Task: estimate the r2SCAN meta-GGA result for T2-phase Ta5GeB2(1 1 2).
Answer: γ_surf 3.17 J/m2

Q: What does r²SCAN+U give for CuAl2O4(0 0 1) (space group P4122, tetragonal)?
A: The γ_surf is 1.47 J/m2.

Task: estimate the r2SCAN meta-GGA result for TaNiPd(1 1 0) (space group P4/nmm, tetragonal) (no spin).
Answer: γ_surf 2.09 J/m2

Q: What does r²SCAN+U+rVV10 give for the (100) surface of Cu3O2(O2) (space group P-1) (remark: may be polar)?
A: The γ_surf is 1.20 J/m2.

Q: What does r2SCAN meta-GGA give for the (010) surface of V2TeO7 (space group P212121) (remark: perhaps lowered by a distortion)?
A: The γ_surf is 0.27 J/m2.

Q: What does r2SCAN meta-GGA give for Cd2GaAlAs2S2(1 0 0) (space group P21, monoclinic)?
A: The γ_surf is 0.37 J/m2.

Task: estimate the r2SCAN meta-GGA result for double perovskite Sr2AlTaO6(2 1 0).
Answer: γ_surf 1.58 J/m2

Q: What does r2SCAN meta-GGA give for Ni2CuAl(1 1 0) (space group I4/mmm, tetragonal) (no spin)?
A: The γ_surf is 2.38 J/m2.

Q: What does r2SCAN meta-GGA give for MnCoAs2(01-12) (space group P-3m1, trigonal)?
A: The γ_surf is 1.06 J/m2.

Q: What does r2SCAN meta-GGA give for the (10-3) surface of SrCaSiO4 (space group P21/c)?
A: The γ_surf is 0.94 J/m2.

Task: estimate the r2SCAN meta-GGA result for K2F(10-11) (space group P63/mmc, hexagonal).
Answer: γ_surf 0.04 J/m2

Task: estimate the r2SCAN meta-GGA result for TiV2O7(0 2 1) (space group C2, monoclinic) (remark: perhaps lowered by a distortion).
Answer: γ_surf 0.73 J/m2

Q: What does r2SCAN meta-GGA give for ThAl2Ge2(01-12) (space group P-3m1, trigonal)?
A: The γ_surf is 0.74 J/m2.

Q: What does r2SCAN meta-GGA give for GaO(0 1 0) (space group Pbca, orthorhombic)?
A: The γ_surf is 1.08 J/m2.

Task: estimate the r²SCAN+rVV10 result for CuGaCOCl4(0 1 2) (space group P-1, triclinic) (remark: perhaps lowered by a distortion).
Answer: γ_surf 0.12 J/m2

Q: What does r2SCAN meta-GGA give for Ti2TaC2N(01-12) (space group P-3m1, trigonal)?
A: The γ_surf is 1.67 J/m2.